{"compound": "monoclinic WCo4Rh4", "space_group": "Cm", "system": "biaxial ε_∥ = -1%, (100) plane", "method": "PBEsol", "net magnetization [Bohr magnetons per atom]": 0.56}
{"compound": "monoclinic Co2Pt5Ni3", "space_group": "C2/m", "system": "biaxial ε_∥ = +1.6%, (001) plane", "method": "PBEsol+SOC", "net magnetization [Bohr magnetons per atom]": 0.75}
{"compound": "Mn2AgSnSe4", "space_group": "I-42m", "method": "HSE06", "remark": "doubtful: the cells may be in different spin or electronic states, so their differences needn't come from the stated change", "net magnetization [Bohr magnetons per atom]": 0.12}
{"compound": "Mn2Co4SiGe", "space_group": "P4/mmm", "system": "+1% biaxial strain in the (001) plane", "method": "r2SCAN", "net magnetization [Bohr magnetons per atom]": 1.25}
{"compound": "tetragonal NbMo2CrN2", "space_group": "P4mm", "system": "biaxial ε_∥ = +3%, (001) plane", "method": "r2SCAN", "remark": "doubtful", "net magnetization [Bohr magnetons per atom]": 0.41}
{"compound": "tetragonal TaCo4Al3", "space_group": "I4/mmm", "method": "LDA", "net magnetization [Bohr magnetons per atom]": 0.21}
{"compound": "tetragonal Mg5CrNi2O8", "space_group": "P4/mmm", "method": "PBEsol", "net magnetization [Bohr magnetons per atom]": 0.41}
{"compound": "rhombohedral Sn2Mn3S3Se2", "space_group": "R3m", "method": "PBEsol", "net magnetization [Bohr magnetons per atom]": 1.31}
{"compound": "orthorhombic Au5Co", "space_group": "Cmmm", "system": "FM spin arrangement", "method": "r2SCAN", "net magnetization [Bohr magnetons per atom]": 0.33}
{"compound": "MnNi5", "space_group": "Imm2", "system": "on the lattice of MnPd5", "method": "r2SCAN", "net magnetization [Bohr magnetons per atom]": 0.55}
{"compound": "O", "space_group": "P41212", "method": "LC-ωPBE", "net magnetization [Bohr magnetons per atom]": 1.00}
{"compound": "orthorhombic PtCo3Pd", "space_group": "Imm2", "system": "constrained to the FeCo3Pd lattice", "method": "PBEsol", "net magnetization [Bohr magnetons per atom]": 1.16}
{"compound": "rhombohedral Ta4Co7Ag", "space_group": "R-3m", "system": "ε_[1-100] = -3%, uniaxial", "method": "HSEsol", "net magnetization [Bohr magnetons per atom]": 1.30}
{"compound": "Cr3Fe5", "space_group": "Cmmm", "method": "mBEEF", "remark": "doubtful", "net magnetization [Bohr magnetons per atom]": 0.69}
{"compound": "orthorhombic VSe5", "space_group": "Cmcm", "system": "FM spin arrangement", "method": "rev-vdW-DF2", "net magnetization [Bohr magnetons per atom]": 0.16}
{"compound": "trigonal Cr2TiW2N5", "space_group": "P3m1", "system": "ordered, space group P3m1, 10% unlike pairs", "method": "r2SCAN", "net magnetization [Bohr magnetons per atom]": 0.25}
{"compound": "tetragonal PuNTe", "space_group": "P4/nmm", "system": "biaxial ε_∥ = +2%, (001) plane", "method": "PBEsol", "net magnetization [Bohr magnetons per atom]": 1.16}
{"compound": "tetragonal Mn2Co5Pt", "space_group": "P4mm", "method": "PBEsol", "net magnetization [Bohr magnetons per atom]": 1.90}
{"compound": "cubic ZrFeCo4", "space_group": "F-43m", "system": "biaxial ε_∥ = -2.4%, (001) plane", "method": "LDA", "net magnetization [Bohr magnetons per atom]": 1.12}
{"compound": "cubic TiMnCoGa", "space_group": "F-43m", "system": "biaxial ε_∥ = -2.4%, (001) plane", "method": "LDA", "net magnetization [Bohr magnetons per atom]": 0.23}
{"compound": "orthorhombic Eu2CdAsSb", "space_group": "Cmc21", "method": "PBEsol", "net magnetization [Bohr magnetons per atom]": 2.80}
{"compound": "rhombohedral AgNi2IO6", "space_group": "R3", "system": "under biaxial strain of +2% in the (0001) plane, other dimensions fixed", "method": "PBEsol", "remark": "not the ground state", "net magnetization [Bohr magnetons per atom]": 0.40}
{"compound": "Nb2CoAl4", "space_group": "Cm", "system": "spins alternating (001) planes", "method": "r2SCAN", "net magnetization [Bohr magnetons per atom]": 0.00}
{"compound": "rhombohedral Ti2CoAl2", "space_group": "R3m", "method": "EV93", "net magnetization [Bohr magnetons per atom]": 0.10}
{"compound": "monoclinic Cr3Pt7", "space_group": "C2/m", "measured": "Cr1.2Pt2.8 (alloy, Cu3Au type, Pm-3m): saturation moment per atom 0.44 μB (300 K)", "method": "HSE06", "net magnetization [Bohr magnetons per atom]": 0.96}
{"compound": "orthorhombic Fe5Cd", "space_group": "Cmmm", "method": "BEEF-vdW", "net magnetization [Bohr magnetons per atom]": 2.03}
{"compound": "tetragonal MnFe5Pd2", "space_group": "I4/mmm", "method": "PBEsol", "net magnetization [Bohr magnetons per atom]": 2.16}
{"compound": "orthorhombic MoCo5Pt6", "space_group": "Immm", "system": "P = 6 GPa", "method": "r2SCAN", "remark": "doubtful", "net magnetization [Bohr magnetons per atom]": 0.84}
{"compound": "cubic ScFe4Ga", "space_group": "F-43m", "system": "parallel magnetic moments", "method": "PBEsol", "net magnetization [Bohr magnetons per atom]": 1.02}
{"compound": "trigonal MoVTe4", "space_group": "P-3m1", "system": "biaxial ε_∥ = +1%, (0001) plane", "method": "SCAN+rVV10", "net magnetization [Bohr magnetons per atom]": 0.17}
{"compound": "cubic C4H12Br4FeAs", "space_group": "F-43m", "system": "under +3% shear between [001] and [110]", "method": "HSE06+D3", "net magnetization [Bohr magnetons per atom]": 0.23}
{"compound": "tetragonal Ti8Co3Cu5", "space_group": "P4mm", "method": "mBEEF", "net magnetization [Bohr magnetons per atom]": 0.23}